zirconium copper arsenide ZrCu2As2 (space group P-3m1), (0001) face / r²SCAN / work function: 4.81 eV
Mn2Si(P2O7)2 (space group C2/c) / r2SCAN+U / formation energy: -2.53 eV/atom